Computed values

the Ga<sub>2</sub>BAsSb<sub>2</sub>(100) surface (Imm2, orthorhombic) (4.0 Å thick film) was studied in DFT (PBEsol), where its ionization potential equals 4.83 eV.
Within DFT (PBE), a (0001) slab of quartz (SiO<sub>2</sub>) (P3<sub>2</sub>21, trigonal) (11.0 Å thick film) is found to have an ionization potential of 8.36 eV. In experiments on SiO2 (amorphous), the ionisation energy is 9.4 eV.
The (10-11) surface of SiSn (R-3m) (7.1 Å film, hydrogen-capped) was studied in DFT (PBEsol), where its ionization potential equals 4.26 eV.
Within r2SCAN+D3(BJ), a sheet of InAlS3 (Cm) (2 layers) (remark: doubtful) is found to have an ionization potential of 6.83 eV.
A sheet of GeC (P63/mmc) (2 layers) was studied in rev-vdW-DF2, where its ionization potential equals 5.13 eV.
Within optB88-vdW, a (001) film of SrS (about 9 Å thick, with Ca for the outermost Sr) is found to have an ionization potential of 4.85 eV.
Within DFT (PBEsol), the SnTiSe<sub>4</sub>(110) surface (Imma, orthorhombic) (5.2 Å thick film) is found to have an ionization potential of 5.59 eV.
the ZnMgTe<sub>2</sub>(11-20) surface (R3m, rhombohedral) (8.8 Å thick film) was studied in DFT (PBEsol), where its ionization potential equals 5.55 eV.
Within DFT (PBE), the AlInN<sub>2</sub>(100) surface (Pna2<sub>1</sub>, orthorhombic) (8.6 Å thick film) is found to have an ionization potential of 5.24 eV.
Within DFT-LDA, the Al<sub>2</sub>NP(11-20) surface (P3m1, trigonal) (5.2 Å thick film) is found to have an ionization potential of 5.50 eV.
Within r2SCAN+D4, the wurtzite MgTe(11-20) surface (13.8 Å thick film) is found to have an ionization potential of 6.16 eV.
A sheet of BiSbTe3 (R3m) (2 layers) was studied in optB86b-vdW (remark: doubtful), where its ionization potential equals 4.93 eV.
the Al<sub>2</sub>Ga<sub>2</sub>InAs<sub>5</sub>(100) surface (I-4m2, tetragonal) (6.1 Å thick film) was studied in DFT (PBEsol), where its ionization potential equals 4.99 eV.
the SnPbS<sub>2</sub>(010) surface (Amm2, orthorhombic) (6.1 Å thick film) was studied in HSE06@PBE, where its ionization potential equals 5.14 eV.
Within HSE06@PBE, an atomically thin sheet of SnGeS<sub>2</sub> (P2<sub>1</sub>/m, monoclinic) (1 layer thick) is found to have an ionization potential of 5.07 eV.
An atomically thin sheet of MoWTeS<sub>3</sub> was studied in HSE06 hybrid DFT (remark: doubtful), where its ionization potential equals 5.33 eV.
The (010) surface of MgLa2TiO6 (P21/c) (5.7 Å film) was studied in DFT (PBE), where its ionization potential equals 5.13 eV.
Within HSE06@PBE, the SnPbSTe(11-20) surface (R3m, rhombohedral) (6.6 Å thick film) is found to have an ionization potential of 4.70 eV.
the TiSiO<sub>4</sub>(110) surface (I4<sub>1</sub>md, tetragonal) (8.8 Å thick film) was studied in DFT (PBE), where its ionization potential equals 7.75 eV.
An atomically thin sheet of SnPS<sub>3</sub> (R-3, rhombohedral) (1 layer thick) was studied in DFT-LDA, where its ionization potential equals 5.80 eV.
Within SCAN, the SC16 GaAs(001) surface (10.6 Å thick film) is found to have an ionization potential of 5.00 eV. Experiment gives GaAs (F-43m) an ionisation energy of 5.4 eV ((001) face, c(2x8) reconstruction, corrected value, ultraviolet photoemission).
Within DFT (PBE), the KSbSe<sub>2</sub>(001) surface (P2/c, monoclinic) (12.5 Å thick film) is found to have an ionization potential of 4.89 eV.
Within DFT (PBE), S<sub>Se</sub> (q = 0) in a sheet of Ga<sub>2</sub>SeS (periodic cell with 36 atoms) (remark: doubtful) is found to have an ionization potential of 5.92 eV.
Within HSE06@PBE, the cubic AlSb(110) surface (17.4 Å thick film) is found to have an ionization potential of 5.12 eV. Experimentally, the (110) surface of AlSb (F-43m) has an ionisation energy of 5.22 eV (single crystal, (110) face, 2e+17 carriers per cm³, 300 K, p-type, photoemission threshold).
An atomically thin sheet of BiSbSe<sub>3</sub> (R3m, rhombohedral) (3-layer-thick film) was studied in PBE+D3(BJ) (remark: doubtful), where its ionization potential equals 5.24 eV.
Within DFT (PBE), an atomically thin sheet of WZnO<sub>4</sub> (C2/c, monoclinic) (1 layer thick) is found to have an ionization potential of 7.65 eV.
the tetragonal ZrO<sub>2</sub>(100) surface (14.3 Å thick film) was studied in DFT (PBE), where its ionization potential equals 5.70 eV.
the SnGe(10-10) surface (P6<sub>3</sub>mc, hexagonal) (H-capped slab of thickness 7.4 Å) was studied in r2SCAN meta-GGA, where its ionization potential equals 4.62 eV.
Within HSE06@PBE, an atomically thin sheet of 1T-SnSe<sub>2</sub> (P-3m1, trigonal) (2-layer-thick film) is found to have an ionization potential of 6.36 eV.
Within DFT (PBEsol), an atomically thin sheet of WPBr (remark: doubtful) is found to have an ionization potential of 3.19 eV.
Within HSE06@PBE, an atomically thin sheet of In<sub>3</sub>Se<sub>2</sub>S (Cm, monoclinic) (1 layer thick) is found to have an ionization potential of 6.55 eV.
Within DFT (PBEsol), an atomically thin sheet of Ga<sub>2</sub>In<sub>4</sub>Se<sub>3</sub>S<sub>3</sub> (remark: doubtful) is found to have an ionization potential of 6.07 eV.